Simulation summary

Crystal & System & Method & Remark & Result \\
\hline
clean monoclinic HfO$_{2}$($\bar{1}$11) surface & one impact of a neutral 35 eV Ar atom, incident along the normal, on a line that passes 0.80 Å from O 1.2 Å below the top and 1.59 Å from Hf 1.2 Å below the top, slab at 0 K, at the moment of the greatest force on the projectile & r2SCAN molecular dynamics & one trajectory, not a mean & force acting on the projectile 33.2 eV/Å; d(projectile–nearest O) 1.74 Å; depth of the impinging particle referenced to the topmost atom of the host (positive downwards) 0.39 Å; E$_{kin}$ of the projectile 8.80 eV \\
bare W(110) slab & one impact of a neutral 35 eV Ar atom, incident along the normal, on a line that passes 0.87 Å from W at the top and 0.84 Å from W 2.1 Å below the top, slab at 0 K, at the moment of the greatest force on the projectile & r2SCAN molecular dynamics & one trajectory, not a mean & force acting on the projectile 75.0 eV/Å; d(projectile–nearest W) 1.52 Å; depth of the impinging particle referenced to the topmost atom of the host (positive downwards) -1.12 Å; E$_{kin}$ of the projectile 10.61 eV \\
clean (100) surface of silicon with buckled dimers in a p(2×2) arrangement & one impact of a neutral 15 eV Ar atom, incident along the normal, aimed at a point 0.1 Å from the middle of the widest gap between the top atoms, on a line that passes 2.00 Å from Si 1.4 Å below the top and 0.10 Å from Si 2.7 Å below the top, slab at 0 K, at the moment of the greatest force on the projectile & r2SCAN molecular dynamics & one trajectory, not a mean & force acting on the projectile 11.9 eV/Å; d(projectile–nearest Si) 1.82 Å; depth of the impinging particle referenced to the topmost atom of the host (positive downwards) 1.14 Å; E$_{kin}$ of the projectile 2.66 eV \\